DFT results

Hf2IrNi2 (P4/mbm) by DFT (r2SCAN) -> average Bader charge of Hf 1.69 e, average Bader charge of Ni -0.98 e, average Bader charge of Ir -1.43 e
BK3P2 (C2/c) by r2SCAN+rVV10 -> conduction-band effective mass 0.69 m0
Y8Ag2Ga (C2/m) by DFT (r2SCAN) -> net magnetization 0.1 μB per atom
InRhTm (P-62m) by DFT (r2SCAN) -> nearest-neighbour Rh–In distance 2.72 Å, nearest-neighbour Tm–Rh distance 2.96 Å